HSE06 ΔSCF on r²SCAN+rVV10 geometries gives an O atom (bonded to H and O, and to Si of the surface) of intact adsorbed H2O2 on clean Si(100)-p(2×2) with buckled dimers (areal coverage of 0.85 per square nanometer) (remark: at best metastable, as a reacted form is lower; less sure, as electrons probably drifted into a level that the hole pulls down) an O 1s BE (vs. E$_{vac}$ of the adsorbate-free surface, one-point calibration to experiment) of 539.92 eV.
r²SCAN ΔSCF on r²SCAN+rVV10 geometries predicts that a surface O atom (bonded to Si, and to Ga of the adsorbate; 0.6 Å below the adsorbate-free surface's top heavy atom; one of 2 alike) beside the adsorbed product of the step O-H* + (O)2GaEt* → (O)3Ga* + C2H6 (earlier: GaEt3 binds at O-H and loses Et as C2H6, then the grafted group loses Et as C2H6 to another O-H) on SiO$_{2}$ (amorphous, 4.1 surface OH per nm²) (areal coverage of 0.69 per square nanometer) (remark: its lab check passed, but had no case like this; one small patch, and a learned potential made the glass; the surface is metastable, as it has a lower form; the product may have lower forms) has an O 1s BE (vs. E$_{vac}$ of the adsorbate-free surface, one-point calibration to experiment) of 537.91 eV, a ΔBE(O 1s) vs. the substrate peak of -0.30 eV, an O 1s BE shift from the substrate line (initial-state part only) of 0.06 eV and a relaxation contribution to the O 1s chemical shift with respect to the substrate peak of -0.36 eV.